clean (110) surface of tungsten, full inhibitor layer of tris(dimethylamino)(methyl)silane (bound by SiMe(NMe2)3 → SiC5H15N2* + C2H6N*), surface cell area 1.48 nm², 1.3 molecules nm⁻² by r2SCAN+rVV10 → average silicon–tungsten distance for the bonds that attach the adsorbate to the surface 2.61 angstrom, average nitrogen–tungsten distance for the bonds that attach the adsorbate to the surface 2.32 angstrom, average Bader charge on each molecule's largest adsorbed fragment -0.47 e, supercell dipole moment change from the uninhibited surface, positive when the positive end points to the vacuum 1.76 e Å